ZrTiC2 [P-3m1] / PET-OMat-S (machine-learned potential) / formation energy from the elements: -0.71 eV/atom
intermetallic LiMgCuSn [F-43m, cubic] / revTPSS / DOS within ~0.2 eV of EF: 0.176 states/eV per atom / Fermi velocity averaged over the Fermi surface: 8.204 10⁵ m/s
cubic Laves phase Cr2Ta, +2.25% biaxial strain in the (111) plane / DFT-HSE06 (remark: without LO-TO splitting) / top zone-centre optical mode: 399 cm⁻¹
Ti2NiAu [P4mm], +2.4% biaxial strain in the (100) plane, other dimensions held / DFT (LDA) / DOS within ~0.2 eV of EF: 0.741 states/eV per atom / Fermi velocity averaged over the Fermi surface: 2.927 10⁵ m/s / energy difference ΔE with respect to the unstrained lattice: 18.90 meV atom⁻¹ / avg. in-plane stress (+ = tension): 8.471 GPa
sodium barium aluminum hydride NaBaAlH6 [F-43m, cubic] / DFT-HSE06 / computed lowest direct bandgap: 3.932 eV / orientationally averaged effective hole mass (harmonic average): 0.732 m_e
Ag2AsS3 [Imm2, orthorhombic], -3% biaxial strain in the (100) plane / DFT-PBEsol / computed energy band gap: 0.00 eV
tungsten aluminum oxide WAlO4 [C2/m, monoclinic], +1% biaxial strain in the (010) plane / PET-OMat-S+D3(BJ) (machine-learned potential) (remark: doubtful) / energy difference ΔE with respect to the unstrained lattice: 2.484 meV atom⁻¹ / avg. in-plane stress (+ = tension): 3.836 GPa
barium lead tin sulfide Ba3Pb2SnS6 [C2, monoclinic] / GAM / atomic volume: 31.9 Å^3/atom
intermetallic Y2In [P63/mmc, hexagonal], -1.2% uniaxial strain along [1-100] / DFT-r2SCAN / mean transverse strain ε_trans: 0.433 %
intermetallic Sc3Ru2Au [P4/mmm, tetragonal] / DFT-PBEsol / formation energy from the elements: -0.69 eV/atom
Cs2AsOF5 [I4mm] / DFT-r2SCAN (remark: doubtful) / orientationally averaged effective hole mass (harmonic average): 3.538 m_e
intermetallic IrRh2Al4 [Cmmm, orthorhombic] / DFT-r2SCAN / formation energy from the elements: -0.97 eV/atom
sodium nickel zinc oxide Na2NiZnO4 [P2/m, monoclinic], +2.4% uniaxial strain along [100] / DFT-HSE06 (remark: doubtful) / computed energy band gap: 1.13 eV
cesium tin antimonide CsSnSb [R3m, rhombohedral] / DFT-r2SCAN / mass per unit volume: 4.909 g/cc / mean nearest-neighbor separation: 3.256 Å / cell parameter a: 4.474 Å / cell parameter along the c axis: 21.86 Å / average of the 14 shortest interatomic distances from the Cs site: 4.216 Å
Cu2Co2PtNi [P4/mmm], -0.5% biaxial strain in the (001) plane / DFT-r2SCAN / lowest optical phonon frequency at Γ (imaginary shown as negative): 78.90 cm⁻¹
θ-TaN [P-6m2, hexagonal] / WC / DOS within ~0.4 eV of EF: 0.064 states/eV per atom